Simulation summary

compound & method & remark & energy of the substitutional S above the most stable state of S there [eV] & energy of the pair of substitutional S and a vacancy on Ru sites above the most stable state of S there [eV] & energy of the S interstitial or interstitialcy above the most stable state of S there [eV] \\
\hline
sulfur diffusion along the (11-21)[1-100] symmetric tilt grain boundary in hexagonal close-packed ruthenium & DFT (r2SCAN) & this method missed its lab check & 0.00 & 1.23 & 2.13 \\